Calculated properties

When interstitial Ti in monoclinic HfO2 in P21/c (charge 0) is calculated with r2SCAN meta-GGA (remark: such values missed their lab check; the ground state's spin is unsure), the initial-state O 1s core-level binding energy shift relative to the pristine crystal for an atom 3.3 Å from the defect center is 0.03 eV. We ran r2SCAN meta-GGA on the (Hf_Zr + Al_Zr) complex in monoclinic ZrO₂ in P2₁/c (charge state -1) (remark: such values missed their lab check) and found that its initial-state O 1s core-level binding energy shift relative to the pristine crystal for an atom 3.0 Å from the defect center is -0.12 eV, its initial-state O 1s core-level binding energy shift relative to the pristine crystal for an atom 3.1 Å from the defect center is -0.47 eV, its initial-state O 1s ΔBE referenced to the defect-free host (1 atom, distance to defect center 3.3 Å, algebraic minimum over 2 nonequivalent sites at that distance) is -0.45 eV, its initial-state O 1s core-level binding energy shift relative to the pristine crystal for an atom 3.3 Å from the defect center (higher value of 2 inequivalent site types at that distance) is -0.14 eV, its initial-state O 1s core-level binding energy shift relative to the pristine crystal for an atom 3.7 Å from the defect center is -0.17 eV and its initial-state O 1s core-level binding energy shift relative to the pristine crystal for an atom 4.3 Å from the defect center is -0.78 eV.